formula & space group & theory & result \\
\hline
C$_{10}$H$_{15}$NO$_{2}$S & P2$_{1}$ & r²SCAN+rVV10 & CBM effective mass 7.40 mₑ \\
KBaBiPoO6 & P21/m & DFT-r2SCAN & DOS(E$_{F}$) (with SOC) 0.12 per eV per atom \\
Zr$_{2}$CoN & Cmcm & DFT-r2SCAN & plasma frequency 3.61 eV; v$_{F}$,rms 4.24 ×10⁵ m/s; product of resistivity and mean free path 17.1 ×10⁻¹⁶ Ω m²; smallest intraband plasma frequency 1.63 eV; maximum plasma frequency 4.29 eV; best-axis ρλ 12.3 ×10⁻¹⁶ Ω m² \\
Sr$_{3}$V(BO$_{3}$)$_{3}$ & R$\bar{3}$ & r²SCAN+U & B quadrupolar coupling constant C$_{Q}$ (absolute value) 2.67 MHz; max. NQR freq. (B) 1.34 MHz \\
C$_{13}$H$_{17}$NOS & P$\bar{1}$ & r²SCAN+rVV10 & CBM effective mass 3.30 mₑ \\
Tl$_{2}$Co$_{3}$ScF$_{12}$ & C2/m & DFT-HSE06 & computed energy gap 0.00 eV \\
NiTe$_{4}$O$_{12}$ & P1 & r²SCAN+U & stiffness coefficient c$_{45}$ 0.9 GPa; stiffness coefficient c$_{46}$ 4.1 GPa; stiffness coefficient c$_{56}$ -4.2 GPa \\
InSnSb & Cm & r²SCAN+rVV10 & ε$_{1}$ at 633 nm -25; imaginary relative permittivity (2nk) at 633 nm 33 \\
C$_{4}$H$_{3}$N$_{3}$O$_{4}$ & P2$_{1}$/c & r²SCAN+rVV10 & electron effective mass at 3° from the a axis 6.0 mₑ; m$_{e}$* along b 9.2 mₑ; electron effective mass in a direction tilted 3 degrees from the perpendicular to the ab plane 36 mₑ \\
NaCrGeS$_{3}$ & P2$_{1}$/m & r²SCAN+rVV10 & Cr quadrupolar coupling constant C$_{Q}$ (absolute value) 1.56 MHz; max. NQR freq. (Cr) 0.812 MHz; main component V$_{zz}$ of the EFG tensor at Ge -10.3 ×10²¹ V/m²; EFG asymmetry parameter η at the Ge site 0.10; Ge quadrupolar coupling constant C$_{Q}$ (absolute value) 48.9 MHz; max. NQR freq. (Ge) 8.14 MHz \\
GdOI & P4/nmm & r²SCAN+rVV10 & highest spin moment in any atom-centred sphere 6.85 Bohr magnetons \\
RbAs$_{2}$Se$_{4}$ & P$\bar{1}$ & r²SCAN+rVV10 & ΔH$_{f}$ -0.47 eV per atom \\
Zn$_{2}$Sn$_{2}$Sb$_{3}$As & C2 & r²SCAN+rVV10 & minimum Zn–As interatomic distance 2.46 Å; minimum Zn–Sb interatomic distance 2.62 Å; minimum Sn–As interatomic distance 2.65 Å \\
Ni$_{2}$IrPd & Pmmm & DFT-r2SCAN & minimum Ni–Ir interatomic distance 2.55 Å; minimum Ni–Pd interatomic distance 2.62 Å \\
lithium lanthanum tetraphosphate & C2/c & DFT-r2SCAN & n(La 5d) per atom summed over filled states 1.0; La 5d-band center vs. VBM (occupied states) -3.03 eV; n(La 4f) per atom summed over filled states 0.2; La 4f-band center vs. VBM (occupied states) -1.78 eV; n(P 3p) per atom summed over filled states 1.1; P 3p-band center vs. VBM (occupied states) -5.26 eV \\
BiGaTeO$_{6}$ & P$\bar{3}$1c & DFT-r2SCAN & G 69.8 GPa; Young's modulus (Y) 181 GPa; Poisson's ratio σ 0.30; density 7.21 g/cc; bulk modulus 147 GPa; elastic anisotropy index Aᵁ 0.69 \\